{"compound": "Ge-Ge scission by OH⁻(aq) (Ge model cluster: Ge(GeH3)(OH)2-GeH3)", "system": "1 explicit waters beyond the reactants, c(etchant) = 1 mol/L, associative", "method": "ωB97M-V/SMD//B3LYP-D4", "remark": "this method missed its lab check; with so few waters the separated reactants lie too high, so the etchant seems too reactive", "Gibbs energy of the reactant complex relative to the separated reactants (25 °C) [kJ/mol]": -7.7, "Gibbs energy of the first transition state relative to the separated reactants (Ge-O forms and H transfer, 25 °C) [kJ/mol]": 17.2, "Gibbs energy of the first intermediate relative to the separated reactants (adduct, 25 °C) [kJ/mol]": 6.7, "Gibbs energy of the second transition state relative to the separated reactants (Ge-Ge breaks, 25 °C) [kJ/mol]": 25.4, "Gibbs energy of the second intermediate relative to the separated reactants (with the bond broken and a new group on the center, 25 °C) [kJ/mol]": 18.3, "Gibbs energy of the third transition state relative to the separated reactants (H transfer, 25 °C) [kJ/mol]": 49.5}
{"compound": "OH⁻-mediated In–P bond scission in the InP model cluster In(OH)2(H2O)-PH2 in water", "system": "microsolvated by 4 additional H2O, c(etchant) = 1 mol/L, bond hydrolysis", "method": "LC-ωPBE-D3(BJ)/SMD//B3LYP-D4", "remark": "this method missed its lab check; includes the metal's uptake of water; the metal may hold too few waters", "Gibbs energy of the reactant complex relative to the separated reactants (25 °C) [kJ/mol]": -34.7, "Gibbs energy of the first transition state relative to the separated reactants (In-P breaks, 25 °C) [kJ/mol]": 67.5, "Gibbs energy of the intermediate relative to the separated reactants (with the bond broken and no new group other than water on the metal, 25 °C) [kJ/mol]": 53.0, "Gibbs energy of the second transition state relative to the separated reactants (H transfer, 25 °C) [kJ/mol]": 57.9, "Gibbs energy of the product complex relative to the separated reactants (25 °C) [kJ/mol]": -12.0}
{"compound": "attack of aqueous F⁻, accompanied by NH4⁺, that breaks the Si–Si bond of the Si cluster model SiH(OH)2-SiH3", "system": "with 3 extra water molecules treated explicitly, 1 mol L⁻¹ preassembled etchant, via an associative pathway", "method": "DLPNO-CCSD(T)/CBS//B3LYP-D4 plus ωB97M-V/SMD solvation", "remark": "this method missed its lab check", "Gibbs energy of the reactant complex relative to the separated reactants (25 °C) [kJ/mol]": 14.6, "Gibbs energy of the first transition state relative to the separated reactants (Si-F forms, 25 °C) [kJ/mol]": 42.6, "Gibbs energy of the first intermediate relative to the separated reactants (adduct, 25 °C) [kJ/mol]": 29.3, "Gibbs energy of the second transition state relative to the separated reactants (Si-Si breaks, 25 °C) [kJ/mol]": 53.7, "Gibbs energy of the second intermediate relative to the separated reactants (with the bond broken and a new group on the center, 25 °C) [kJ/mol]": 30.4, "Gibbs energy of the product complex relative to the separated reactants (25 °C) [kJ/mol]": -87.4}
{"compound": "the aqueous cleavage of the Ga-O bond of GaF2(H2O)-OGa(OH)2(H2O) (a cluster model of Ga2O3) by H3PO4", "system": "3 further explicit waters, etchant at 1 mol/L, a path on which the metal first binds the new group", "method": "PBE0-D3(BJ)/SMD//B3LYP-D4", "remark": "this method missed its lab check; includes the metal's uptake of water; the metal may hold too few waters; forms with a further bridge, which can be much lower, were left out", "Gibbs energy of the reactant complex relative to the separated reactants (25 °C) [kJ/mol]": -32.5, "Gibbs energy of the first transition state relative to the separated reactants (Ga-O forms, 25 °C) [kJ/mol]": -10.8, "Gibbs energy of the intermediate relative to the separated reactants (with the bond whole and a new group other than water on the metal, 25 °C) [kJ/mol]": -47.6, "Gibbs energy of the second transition state relative to the separated reactants (Ga-O breaks, 25 °C) [kJ/mol]": -15.2, "Gibbs energy of the product complex relative to the separated reactants (25 °C) [kJ/mol]": -43.6}
{"compound": "H3PO4-mediated Si–N bond breaking with H3O⁺ participation in the Si(NHSiH3)2(NH2)-NHSiH3 cluster model of SiN_x in aqueous media", "system": "with 3 extra water molecules treated explicitly, 1 mol L⁻¹ preassembled etchant, via an associative pathway", "method": "LC-ωPBE-D3(BJ)/SMD//B3LYP-D4", "remark": "this method missed its lab check", "Gibbs energy of the reactant complex relative to the separated reactants (25 °C) [kJ/mol]": -36.3, "Gibbs energy of the first transition state relative to the separated reactants (Si-O forms, 25 °C) [kJ/mol]": 1.1, "Gibbs energy of the first intermediate relative to the separated reactants (adduct, 25 °C) [kJ/mol]": -31.6, "Gibbs energy of the second transition state relative to the separated reactants (H transfer, 25 °C) [kJ/mol]": -28.8, "Gibbs energy of the second intermediate relative to the separated reactants (adduct, 25 °C) [kJ/mol]": -55.2, "Gibbs energy of the third transition state relative to the separated reactants (Si-N breaks, 25 °C) [kJ/mol]": -34.1}
{"compound": "OH⁻-mediated Ge–O bond scission in the GeO2 model cluster Ge(OH)3-OGe(OH)3 in water", "system": "1 explicit waters beyond the reactants, c(etchant) = 1 mol/L, associative", "method": "PBE0-D3(BJ)/SMD//B3LYP-D4", "remark": "this method missed its lab check; with so few waters the separated reactants lie too high, so the etchant seems too reactive", "Gibbs energy of the reactant complex relative to the separated reactants (25 °C) [kJ/mol]": -53.5, "Gibbs energy of the first transition state relative to the separated reactants (Ge-O forms and H transfer, 25 °C) [kJ/mol]": -29.0, "Gibbs energy of the intermediate relative to the separated reactants (adduct, 25 °C) [kJ/mol]": -54.7, "Gibbs energy of the second transition state relative to the separated reactants (Ge-O breaks, 25 °C) [kJ/mol]": -21.7, "Gibbs energy of the product complex relative to the separated reactants (25 °C) [kJ/mol]": -48.7}
{"compound": "the aqueous oxidation of the Si-Si bond of SiH-Si at a corner of a ten-atom cage cut from silicon and capped with H, as on a (111) face (a cluster model of silicon) by H2O2 with NH3", "system": "3 further explicit waters, etchant at 1 mol/L, its parts already together, multistep oxidation", "method": "PBE0-D3(BJ)/SMD//B3LYP-D4", "remark": "this method missed its lab check", "Gibbs energy of the reactant complex relative to the separated reactants (25 °C) [kJ/mol]": 32.3, "Gibbs energy of the first transition state relative to the separated reactants (Si-O forms, 25 °C) [kJ/mol]": 61.6, "Gibbs energy of the intermediate relative to the separated reactants (with the bond whole, 25 °C) [kJ/mol]": 47.4, "Gibbs energy of the second transition state relative to the separated reactants (Si-O forms, Si-Si breaks and O-O breaks, 25 °C) [kJ/mol]": 67.9, "Gibbs energy of the product complex relative to the separated reactants (25 °C) [kJ/mol]": -412.8}
{"compound": "reaction of water with Si(SiH3)3-F (a cluster model for silicon previously etched with a halogen) that breaks the Si-F bond in aqueous solution", "system": "no additional explicit H2O molecules, 1 mol/L etchant, direct route without an adduct", "method": "LC-ωPBE-D3(BJ)/SMD//B3LYP-D4", "remark": "this method missed its lab check", "Gibbs energy of the reactant complex relative to the separated reactants (25 °C) [kJ/mol]": 15.0, "Gibbs energy of the transition state relative to the separated reactants (Si-O forms, Si-F breaks and H transfer, 25 °C) [kJ/mol]": 129.3, "Gibbs energy of the product complex relative to the separated reactants (25 °C) [kJ/mol]": 33.3}
{"compound": "the aqueous cleavage of the Hf-O bond of Hf(OH)F2-OHf(OH)3 (a cluster model of HfO2) by HF with H3O⁺", "system": "3 further explicit waters, etchant at 1 mol/L, its parts already together, a path on which the metal first binds the new group", "method": "ωB97M-V/C-PCM//B3LYP-D4", "remark": "this method missed its lab check; includes the metal's uptake of water; the metal may hold too few waters; forms with a further bridge, which can be much lower, were left out", "Gibbs energy of the reactant complex relative to the separated reactants (25 °C) [kJ/mol]": -210.5, "Gibbs energy of the first intermediate relative to the separated reactants (with the bond whole and a new group other than water on the metal, 25 °C) [kJ/mol]": -254.5, "Gibbs energy of the second transition state relative to the separated reactants (2 H transfers, 25 °C) [kJ/mol]": -213.3, "Gibbs energy of the second intermediate relative to the separated reactants (with the bond whole and a new group other than water on the metal, 25 °C) [kJ/mol]": -258.8, "Gibbs energy of the third transition state relative to the separated reactants (Hf-O breaks, 25 °C) [kJ/mol]": -213.8, "Gibbs energy of the product complex relative to the separated reactants (25 °C) [kJ/mol]": -257.0}
{"compound": "aqueous oxidation of the Si-Si bond of SiF-Si at a corner of a ten-atom cage cut from silicon and capped with H, as on a (111) face (a cluster model of silicon) by H2O2 with F⁻", "system": "3 extra explicit H2O, preassociated etchant at 1 mol/L, multistep oxidation", "method": "PBE0-D3(BJ)/SMD//B3LYP-D4", "remark": "this method missed its lab check", "Gibbs energy of the reactant complex relative to the separated reactants (25 °C) [kJ/mol]": 28.2, "Gibbs energy of the first transition state relative to the separated reactants (Si-O forms and 2 H transfers, 25 °C) [kJ/mol]": 69.0, "Gibbs energy of the intermediate relative to the separated reactants (adduct, 25 °C) [kJ/mol]": 33.9, "Gibbs energy of the second transition state relative to the separated reactants (Si-O forms, Si-Si breaks, O-O breaks and H transfer, 25 °C) [kJ/mol]": 64.5, "Gibbs energy of the product complex relative to the separated reactants (25 °C) [kJ/mol]": -456.3}
{"compound": "the aqueous cleavage of the Si-Si bond of SiH(SiH3)2-SiH3 (a cluster model of silicon) by OH⁻", "system": "no further explicit waters, etchant at 1 mol/L, associative path", "method": "r²SCAN-D4/SMD//B3LYP-D4", "remark": "this method missed its lab check; with so few waters the separated reactants lie too high, so the etchant seems too reactive", "Gibbs energy of the reactant complex relative to the separated reactants (25 °C) [kJ/mol]": 15.7, "Gibbs energy of the first transition state relative to the separated reactants (Si-O forms, 25 °C) [kJ/mol]": 28.2, "Gibbs energy of the first intermediate relative to the separated reactants (adduct, 25 °C) [kJ/mol]": -22.4, "Gibbs energy of the second transition state relative to the separated reactants (Si-Si breaks, 25 °C) [kJ/mol]": -0.2, "Gibbs energy of the second intermediate relative to the separated reactants (with the bond broken and a new group on the center, 25 °C) [kJ/mol]": -14.5, "Gibbs energy of the third transition state relative to the separated reactants (H transfer, 25 °C) [kJ/mol]": -18.1}
{"compound": "the aqueous cleavage of the Si-Ge bond of Si(GeH3)(OH)2-GeH3 (a cluster model of SiGe) by OH⁻", "system": "4 further explicit waters, etchant at 1 mol/L, associative path", "method": "LC-ωPBE-D3(BJ)/SMD//B3LYP-D4", "remark": "this method missed its lab check", "Gibbs energy of the reactant complex relative to the separated reactants (25 °C) [kJ/mol]": -16.8, "Gibbs energy of the first transition state relative to the separated reactants (Si-O forms, 25 °C) [kJ/mol]": 44.4, "Gibbs energy of the first intermediate relative to the separated reactants (adduct, 25 °C) [kJ/mol]": 16.6, "Gibbs energy of the second intermediate relative to the separated reactants (with the bond broken and a new group on the center, 25 °C) [kJ/mol]": -19.1, "Gibbs energy of the third transition state relative to the separated reactants (H transfer, 25 °C) [kJ/mol]": -14.0, "Gibbs energy of the product complex relative to the separated reactants (25 °C) [kJ/mol]": -100.1}
{"compound": "the aqueous cleavage of the Si-O bond of Si(OH)3-OH by OH⁻ with N(CH3)4⁺", "system": "3 further explicit waters, etchant at 1 mol/L, its parts already together, associative path", "method": "r²SCAN-D4/SMD//B3LYP-D4", "remark": "this method missed its lab check", "Gibbs energy of the reactant complex relative to the separated reactants (25 °C) [kJ/mol]": -21.9, "Gibbs energy of the first transition state relative to the separated reactants (Si-O forms, 25 °C) [kJ/mol]": 27.2, "Gibbs energy of the intermediate relative to the separated reactants (adduct, 25 °C) [kJ/mol]": 7.0, "Gibbs energy of the second transition state relative to the separated reactants (Si-O breaks, 25 °C) [kJ/mol]": 29.3, "Gibbs energy of the product complex relative to the separated reactants (25 °C) [kJ/mol]": -23.4}
{"compound": "aqueous cleavage of the Sn-O bond of Sn(CH3)2(OH)-OSn(OH)2CH3 (a cluster model of a tin-oxo resist) by F⁻", "system": "with 3 extra explicit water molecules and 1 M etchant, route where the new group first attaches to the metal", "method": "ωB97M-V/SMD//B3LYP-D4", "remark": "this method missed its lab check; includes the metal's uptake of water; the metal may hold too few waters; forms with a further bridge, which can be much lower, were left out", "Gibbs energy of the reactant complex relative to the separated reactants (25 °C) [kJ/mol]": 6.4, "Gibbs energy of the first transition state relative to the separated reactants (Sn-F forms and Sn-O breaks, 25 °C) [kJ/mol]": 14.2, "Gibbs energy of the intermediate relative to the separated reactants (with the bond whole and a new group other than water on the metal, 25 °C) [kJ/mol]": -10.1, "Gibbs energy of the product complex relative to the separated reactants (25 °C) [kJ/mol]": 8.2}
{"compound": "Sn-O bond breaking in Sn(CH3)2(OH)-OSn(OH)2CH3 by aqueous HF2⁻, as a cluster model of a tin-oxo resist", "system": "with 3 extra explicit water molecules and 1 M etchant, route where the new group first attaches to the metal", "method": "LC-ωPBE-D3(BJ)/SMD//B3LYP-D4", "remark": "this method missed its lab check; includes the metal's uptake of water; the metal may hold too few waters; forms with a further bridge, which can be much lower, were left out", "Gibbs energy of the reactant complex relative to the separated reactants (25 °C) [kJ/mol]": 10.9, "Gibbs energy of the first transition state relative to the separated reactants (Sn-F forms and H transfer, 25 °C) [kJ/mol]": 16.0, "Gibbs energy of the first intermediate relative to the separated reactants (with the bond whole and a new group other than water on the metal, 25 °C) [kJ/mol]": -14.7, "Gibbs energy of the second intermediate relative to the separated reactants (with the bond whole and a new group other than water on the metal, 25 °C) [kJ/mol]": -35.0, "Gibbs energy of the third transition state relative to the separated reactants (2 H transfers, 25 °C) [kJ/mol]": 6.4, "Gibbs energy of the third intermediate relative to the separated reactants (with the bond whole and a new group other than water on the metal, 25 °C) [kJ/mol]": -32.4}
{"compound": "the aqueous cleavage of the Zn-S bond of Zn(OH)(H2O)2-SH (a cluster model of ZnS) by HCl", "system": "3 further explicit waters, etchant at 1 mol/L, its parts already together, a path on which the metal first binds the new group", "method": "LC-ωPBE-D3(BJ)/SMD//B3LYP-D4", "remark": "this method missed its lab check; includes the metal's uptake of water; the metal may hold too few waters", "Gibbs energy of the reactant complex relative to the separated reactants (25 °C) [kJ/mol]": -62.3, "Gibbs energy of the first transition state relative to the separated reactants (Zn-Cl forms, 25 °C) [kJ/mol]": -40.2, "Gibbs energy of the intermediate relative to the separated reactants (with the bond whole and a new group other than water on the metal, 25 °C) [kJ/mol]": -78.1, "Gibbs energy of the second transition state relative to the separated reactants (Zn-S breaks, 25 °C) [kJ/mol]": -9.9, "Gibbs energy of the product complex relative to the separated reactants (25 °C) [kJ/mol]": -31.3}